First-principles data

When the ligand transfer O* + CCl4 → O-CCl3* + Cl*, which hands Cl to a top Ti atom (originally bonded to 5 O) on bare r-TiO2(110) (r = rutile) (simulation cell with a 1.15 nm² cross-section parallel to the surface) is calculated with HSE06-D3(BJ)//r2SCAN+rVV10 (remark: not checked against measurements; sensitive to the slab's thickness; the saddle may be that of another motion), the energy barrier from the adsorbed state is 1.35 eV, the ETS relative to the separated reactants is 0.52 eV and the overall activation energy, taken as the largest climb from any state to a later one is 1.35 eV.

We ran rev-vdW-DF2//r2SCAN+rVV10 on the etch step *GaCl + *N + HF(g) + H2O(g) → *GaCl-F + *N-H + H2O(g) (HF splitting its H-F bond over GaCl and N, with H2O as the proton's relay) on GaN(0001), with three Cl for every four top Ga atoms (at a site where one N atom starts bonded to Ga at 1.93, Ga at 1.94, Ga at 1.95, Ga at 1.98 Å, 1.05 nm² cell) (remark: not checked against measurements; a higher saddle may lie on the way; other bonds change too; the polar slab has an unscreened field; the saddle covers only a later part of the step) and found that its energy barrier from the adsorbed state is 1.94 eV, its ETS relative to the separated reactants is 0.96 eV and its overall barrier including desorption (largest rise from any state to a later one) is 1.94 eV.

We ran r2SCAN+rVV10 on the etch step (*Ge)2(*SiH)GeH + H(g) → (*Ge)(*SiH)GeH2 + *Ge• (H• breaking the Ge-Ge back bond) on Si0.5Ge0.5(100)-(2×1) with one H per dimer atom (simulation cell with a 1.22 nm² cross-section parallel to the surface) (remark: this method missed its lab check on barriers; no saddle was found; one random arrangement of the alloy; semilocal DFT tends to lower or remove radicals' barriers) and found that its activation energy from the initial state is 0.00 eV.

We ran RPBE//r2SCAN+rVV10 on the reaction I* + H* → HI(g) (recombinative desorption) at neighbouring atoms of two dimers in one row (Si-I and Si-H) on Si(001)-(2×1) with no spectator adsorbates around the reaction site (cell cross-section 2.36 nm² parallel to the surface) (remark: r2SCAN+rVV10 missed its lab check on barriers; a bare dimer is flat rather than buckled in some state; no saddle was found; the reference surface relaxed to a lower form) and found that its energy barrier is 2.06 eV.

When the reaction N-H* + benzaldehyde → N-(benzaldehyde·H)* on amorphous Si3N4 with 4.3 NH2 and 4.3 NH per nm² (1.16 nm² cell) is calculated with rev-vdW-DF2//r2SCAN+rVV10 (remark: r2SCAN+rVV10 missed its lab check on barriers; its edge-sharing tetrahedra may be unusually reactive; one patch of a glass that a learned potential made; the slab has a lower form), the reaction barrier from the adsorbed state is 0.97 eV and the apparent activation energy relative to the separated reactants is 0.24 eV.

We ran HSE06-D3(BJ)//r2SCAN+rVV10 with a ωB97M-V cluster correction on the etch step (*Ge)2GeCl2 + HCl(g) → (*Ge)GeCl3 + *GeH (HCl breaking the Ge-Ge back bond; once the site has reacted with 1 HCl) on Ge(100)(2×1)-Cl, one Cl atop each dimer atom (simulation cell with a 1.28 nm² cross-section parallel to the surface) (remark: r2SCAN+rVV10 missed its lab check on barriers; includes the strain of a crowded layer) and found that its energy barrier from the adsorbed state is 1.89 eV, its ETS relative to the separated reactants is 1.71 eV, its barrier height for the reverse reaction is 1.85 eV and its overall activation energy, taken as the largest climb from any state to a later one is 1.89 eV.

When the reaction O-H* + SiMe3(NMe2) → O-SiMe3* + HNMe2 (first ligand exchange) on hydroxylated rutile SnO2(110) with 4.7 terminal and 4.7 bridging OH groups per nm² (cell cross-section 1.29 nm² parallel to the surface) is calculated with HSE06-D3(BJ)//r2SCAN+rVV10 (remark: r2SCAN+rVV10 missed its lab check on barriers; a barrierless path may exist; a higher saddle may lie on the way; a lower path may exist; sensitive to the slab's thickness; the saddle covers only a later part of the step), the activation energy from the start of the reaction path is 0.68 eV, the TS energy vs. separated reactants is -0.12 eV, the Eb,rev referenced to the adsorbed products is 0.91 eV and the overall energy barrier including desorption (largest rise from any state to a later one) is 0.70 eV.

When the reaction benzaldehyde → C7H6O* (in which the surface's O-Si bond parts) on amorphous SiO2 with 4.1 OH per nm² (1.45 nm² cell) is calculated with rev-vdW-DF2//r2SCAN+rVV10 (remark: r2SCAN+rVV10 missed its lab check on barriers; one patch of a glass that a learned potential made; the slab has a lower form), the reaction barrier from the adsorbed state is 2.02 eV and the apparent activation energy relative to the separated reactants is 0.76 eV.

We ran ωB97M-V//r2SCAN+rVV10 on the reaction C2H2(g) → C2H2* (addition to dangling bonds; one C atom bonds to the bare site) at a bare Si atom on 4H-SiC(11-20) that is otherwise covered with H (H on an adjacent C, 1.07 nm² surface cell) (remark: r2SCAN+rVV10 missed its lab check on barriers; the saddle covers only part of the step; the saddle may be that of another motion) and found that its activation energy from the start of the reaction path is 0.11 eV and its TS energy vs. separated reactants is -0.09 eV.

We ran r2SCAN+rVV10 on the reaction Si-N + HCl → Si-Cl + H-N of one molecule with one Si-N bond in amorphous SiOCN with 11 at.% H (Si40O40N18C10H14 model) (at the bond with the lowest TS energy found) (remark: barely checked against measurements; the glass is a bond-switching model; probably about 0.2 eV too low, to judge by coupled cluster on molecules; the attacked bond doesn't fully break) and found that its ETS − E(lowest state of the molecule beside the bond) is 0.07 eV.

We ran rev-vdW-DF2//r2SCAN+rVV10 on the etch step NF3(g) → F (on 1 Hf) + NF2 (on 1 Hf) (NF3 breaking its N-F bond) on pristine monoclinic HfO2(-111) (simulation cell with a 1.31 nm² cross-section parallel to the surface) (remark: not checked against measurements) and found that its energy barrier from the adsorbed state is 0.20 eV, its ETS relative to the separated reactants is -0.13 eV, its barrier height for the reverse reaction is 0.45 eV and its overall activation energy, taken as the largest climb from any state to a later one is 0.20 eV.

We ran ωB97M-V//r2SCAN+rVV10 on the reaction HfCl4 → HfCl3* + Cl* on bare a-Al2O3 (cell footprint 1.11 nm²) (remark: r2SCAN+rVV10 missed its lab check on barriers; one patch of a glass that a learned potential made) and found that its reaction barrier from the adsorbed state is 0.44 eV and its apparent activation energy relative to the separated reactants is -2.70 eV.